According to LAK on r2SCAN geometries, a Ga atom (bonded to 4 O; 3.98 Å from the defect) at an O vacancy (charge +2; the missing O was bonded to 4 Zn; nearest metals Zn at 1.9 Å, Zn at 2.1 Å, Zn at 2.4 Å, Zn at 3.0 Å and Zn at 3.3 Å) in amorphous Ga-Zn oxide (Ga:Zn = 1:2) (remark: such values missed their lab check; a learned potential made the glass) has a ⁷¹Ga NMR quadrupolar coupling parameter C_Q of -11.3 MHz.
According to LC-ωPBE-D3(BJ)/SMD//B3LYP-D4, aqueous Sn-O scission with HF2⁻ as the etching species (Sn(OH)-OSnOH cluster for SnO) (1 M etchant, 3 more waters treated explicitly, bond from the metal to the incoming group forms first) (remark: this method missed its lab check; no saddle was found, so a constrained structure stands in for it; includes the metal's uptake of water; the metal may hold too few waters; forms with a further bridge, which can be much lower, were left out) has a Gibbs energy ΔG of the Sn–O bond-breaking transition state TS3 at 25 °C referenced to infinitely separated reactants of -86.2 kJ/mol.
According to PBEsol on rescaled r2SCAN geometries, the V-N pair (V on Cu's site and interstitial N) in Cu [Fm-3m] (108-site supercell, 3.04 Å apart, sharing 3 host neighbours, N beside 6 Cu) (remark: not checked against measurements; may not be converged with the k-mesh) has an E_b (positive if bound) of -0.042 eV.
According to GGA-PBEsol, Sb5 cluster adsorbed on monolayer MoSe2 (lowest-energy geometry found, no chemical reaction with the support) (remark: the same calculation in r2SCAN+rVV10 missed its lab check) has a binding energy per atom relative to isolated adatoms (positive = bound) of 2.23 eV, an E_(N−1) + E_1 − E_N (adsorbed clusters and isolated adatom) of 1.67 eV, a binding energy per atom relative to free atoms (positive = bound) of 2.56 eV and an energy cost of dividing into two surface-bound clusters with 3 and 2 atoms of 2.47 eV.
According to harmonic transition-state theory on RPBE//rev-vdW-DF2, Ni(CH2CHCH2)2(ad) → Ni(CH2CHCH2)(CH2CCH2)(ad) + H(ad) on Ni-terminated δ-Ni2Si(100) (axis lengths b < a < c) with Ni precoverage 22.9 nm⁻² (lateral cell area: 1.05 nm²) (remark: the program warned about an electronic state; only an estimate, as no saddle converged; may be too fast, as any rise to the separated fragments isn't counted) has a log10 of the probability of reaction per surface impingement from the gas at 300 °C of 0.0.
According to transition-state theory on r2SCAN+rVV10, an adsorbed Pd monomer at a type-B step (triangular microfacet) on Zn(0001) (remark: this method missed its lab check on barriers; the adatom is metastable, as it's lower once it enters or rearranges the surface) has a rate constant k(25 °C) per path for descent of the step by hopping of 140000 s⁻¹, a rate constant k(100 °C) per path for descent of the step by hopping of 3.8e+06 s⁻¹, a rate constant k(250 °C) per path for descent of the step by hopping of 1.6e+08 s⁻¹ and a rate constant k(400 °C) per path for descent of the step by hopping of 1.3e+09 s⁻¹.
At the PBEsol + non-self-consistent spin-orbit coupling on rescaled r2SCAN geometries level, a free-standing 1.84 nm thick (100) film of NbP [I41md] (11 atomic layers, 300 K, current along [001]) (remark: not checked against measurements; functionals differ widely on its moments; very sensitive to the Fermi level) shows a ballistic-limit G/W (chemical potential shift Δμ = -0.2 eV) of 2.21 G₀/nm, a ballistic-limit G/W (chemical potential shift Δμ = -0.1 eV) of 2.27 G₀/nm, a ballistic-limit G/W (chemical potential shift Δμ = +0.1 eV) of 2.54 G₀/nm and a ballistic-limit G/W (chemical potential shift Δμ = +0.2 eV) of 3.57 G₀/nm.
According to r2SCAN+rVV10, the etch step (*O)3Si(NH2) + HCl(g) → (*O)3SiCl + NH3(g) (HCl replacing NH2) on α-cristobalite SiO2(101) with 4.9 NH2 per nm² (1.63 nm² cell) (remark: the saddle covers only a later part of the step; the surface is metastable, as it has a lower form; charges from the smooth valence density) has a Bader effective charge of the reacting Si atom at the reaction's saddle point of 3.17 e, a Bader effective charge of the reacting N atom at the reaction's saddle point of -1.28 e, a Bader effective charge of the reacting Cl atom at the reaction's saddle point of -0.77 e and a Bader effective charge of the reacting H atom at the reaction's saddle point of 0.41 e.
According to ωB97X-D3(BJ), the transition structure for MoH(CH2CHCHCH2)2(CH3) formation from Mo(CH2CHCHCH2)2 and CH4 by gas-phase oxidative addition (triplet pathway) has a magnitude of the imaginary vibrational frequency of 949 1/cm, a r(C–H) for the extra bond linking the two reactants of 2.22 Å, a C-H Mayer bond order (extra bond between the reactants) of 0.13, a sum of Hirshfeld charges on the atoms of the first reactant of 0.10 e and a N_α − N_β on the first reactant fragment of 1.78.
At the LAK on r2SCAN geometries level, GaAs (F-43m) at a substitutional Y doping level of 6.9×10²⁰ cm⁻³ (Ga-site dopant fraction x = 3.12%) (neutral dopants on a regular lattice, r2SCAN cell of the dopant-free crystal, SOC off) (remark: not checked against measurements) shows a calculated E_C − E_V of the undoped host of 1.414 eV and a calculated minimum filled-to-empty band gap E_gap of the doped material across the Brillouin-zone sampling points of 1.482 eV.
At the r2SCAN+rVV10//rev-vdW-DF2 level, the reaction CO* → C* + O* on Ni/Si-terminated NiSi(111) precovered with 8.6 CO per nm² (1.16 nm² cell) (remark: the same calculation in rev-vdW-DF2 missed its lab check on clean surfaces' barriers; the surface itself rearranges; the layer rearranges into a higher form than its reference, and a lower one may exist; the barrier may be far too high, as the path may not begin at the reactant's lowest pose) shows a reverse barrier height, E_b,rev, from products at infinite separation on the surface of 3.01 eV.
According to r2SCAN+rVV10, the band of the S-H stretch of weakly hydrogen-bonded SH2 bonded to Zn (the highest in wavenumber of 3 such; one mode per cell) at the reacting site before the step S-H* + SiMe3(NMe2) → S-SiMe3* + HNMe2 on mixed adlayer of H2S, SH and H on sphalerite-structure ZnS(110), formed by adsorbing one molecule per top-layer Zn and dissociating a third of the molecules (A_cell = 1.2 nm²) has a bond length averaged over the stretching bonds of 1.360 Å, a Cartesian spring constant between the bonded atoms along the internuclear axis of 21.7 eV/Å² and a HB length (H...S) of 2.47 Å.